Simulation summary

Crystal	Symmetry	Theory	Result
Ba2Pd3Ga4Ge	P-4m2	r2SCAN	Im ε_inter at ħω = 3 eV 7.8; Im ε_inter at ħω = 5 eV 4.9
cubic Mg3Ni2Ge	Fd-3m, cubic	r2SCAN	Im ε_inter at ħω = 0.5 eV 19; Im ε_inter at ħω = 0.75 eV 38; Im ε_inter at ħω = 1 eV 38; Im ε_inter at ħω = 1.25 eV 36; Im ε_inter at ħω = 1.5 eV 36; Im ε_inter at ħω = 2 eV 21
YbRhAl	Pnma	r2SCAN	Im ε_inter at ħω = 3 eV 14; Im ε_inter at ħω = 5 eV 5.1
hexagonal Ta2Mn3Si	P6_3/mmc, hexagonal	r2SCAN	Im ε_inter at ħω = 0.5 eV 85; Im ε_inter at ħω = 0.75 eV 57; Im ε_inter at ħω = 1 eV 46; Im ε_inter at ħω = 1.25 eV 47; Im ε_inter at ħω = 1.5 eV 33; Im ε_inter at ħω = 2 eV 29
tetragonal Ca2MgNi3Ge4	P-4m2, tetragonal	r2SCAN	Im ε_inter at ħω = 3 eV 7.4; Im ε_inter at ħω = 5 eV 7.0
UCo2	Fd-3m	r2SCAN	Im ε_inter at ħω = 0.5 eV 79; Im ε_inter at ħω = 0.75 eV 85; Im ε_inter at ħω = 1 eV 74; Im ε_inter at ħω = 1.25 eV 67; Im ε_inter at ħω = 1.5 eV 55; Im ε_inter at ħω = 2 eV 35
rhombohedral Mg8InBi6	R-3, rhombohedral	r2SCAN+rVV10	Im ε_inter at ħω = 3 eV 22; Im ε_inter at ħω = 5 eV 6.8
tetragonal Pd4CuAu	P4/mmm, tetragonal	r2SCAN	Im ε_inter at ħω = 3 eV 10; Im ε_inter at ħω = 5 eV 5.4
tetragonal Zr4NbC4	I4/m, tetragonal	r2SCAN	Im ε_inter at ħω = 0.5 eV 46; Im ε_inter at ħω = 0.75 eV 26; Im ε_inter at ħω = 1 eV 23; Im ε_inter at ħω = 1.25 eV 19; Im ε_inter at ħω = 1.5 eV 14; Im ε_inter at ħω = 2 eV 16
RhGeO4	Cmmm	r2SCAN	Im ε_inter at ħω = 0.5 eV 27; Im ε_inter at ħω = 0.75 eV 13; Im ε_inter at ħω = 1 eV 5.5; Im ε_inter at ħω = 1.25 eV 3.1; Im ε_inter at ħω = 1.5 eV 1.8; Im ε_inter at ħω = 2 eV 2.8
monoclinic Mg2In3Sn4	C2/m, monoclinic	r2SCAN	Im ε_inter at ħω = 3 eV 13; Im ε_inter at ħω = 5 eV 2.3
CaLaPd5Ga2	P4/mmm	r2SCAN	Im ε_inter at ħω = 0.5 eV 39; Im ε_inter at ħω = 0.75 eV 49; Im ε_inter at ħω = 1 eV 35; Im ε_inter at ħω = 1.25 eV 26; Im ε_inter at ħω = 1.5 eV 19; Im ε_inter at ħω = 2 eV 18
La5RuTe4	I4/m	r2SCAN+rVV10	Im ε_inter at ħω = 3 eV 10; Im ε_inter at ħω = 5 eV 10
orthorhombic LaYAuSi3	Fmmm, orthorhombic	r2SCAN	Im ε_inter at ħω = 3 eV 14; Im ε_inter at ħω = 5 eV 7.6
tetragonal YAg8Al4	I4/mmm, tetragonal	r2SCAN	Im ε_inter at ħω = 0.5 eV 93; Im ε_inter at ħω = 0.75 eV 48; Im ε_inter at ħω = 1 eV 37; Im ε_inter at ħω = 1.25 eV 37; Im ε_inter at ħω = 1.5 eV 26; Im ε_inter at ħω = 2 eV 13
hexagonal Ag6Zn6In	P6/mmm, hexagonal	r2SCAN	Im ε_inter at ħω = 0.5 eV 83; Im ε_inter at ħω = 0.75 eV 81; Im ε_inter at ħω = 1 eV 71; Im ε_inter at ħω = 1.25 eV 59; Im ε_inter at ħω = 1.5 eV 42; Im ε_inter at ħω = 2 eV 20